DFT results

Zn2VO4 (space group P4122) by r2SCAN+rVV10 -> formation energy -2.09 eV/atom